Compound, System, Functional, Remark, Result
unsupported 6-cation-layer ZrO2 (100) slab cleaved from the antipolar Pbca phase, "indices w.r.t. 10.1×5.3×5.1 Å cell, O swapped for 2 Cl on both sides, 1× per side per 27 Å²", r2SCAN+rVV10, not checked against measurements, "mean bond length in cation layer 1 (counted from the surface, mean of both faces) 2.219 Å; mean bond length in cation layer 2 (counted from the surface, mean of both faces) 2.151 Å; mean bond length in cation layer 3 (counted from the surface, mean of both faces) 2.150 Å"
a free-standing (001) film of 6 cation layers cut from monoclinic (P21/c) HfO2, with 1 × (O added as a peroxide) on each face per 26 Å² cell, r2SCAN+rVV10, not checked against measurements, "mean bond length in cation layer 1 (counted from the surface, mean of both faces) 2.092 Å; mean bond length in cation layer 2 (counted from the surface, mean of both faces) 2.126 Å; mean bond length in cation layer 3 (counted from the surface, mean of both faces) 2.125 Å"
free-standing (110) slab of tetragonal (P42/nmc) Hf0.5Zr0.5O2 with 2 cation layers, "planes indexed in a 3.6 × 3.6 × 5.2 Å lattice, alternating hafnium and zirconium planes, 2 F replacing oxygen at each of 2 site(s) per 26 Å² per face", r2SCAN+rVV10, "not checked against measurements; the film left that phase as it relaxed, and what it became depends on the search", "mean bond length in cation layer 1 (counted from the surface, mean of both faces) 2.086 Å"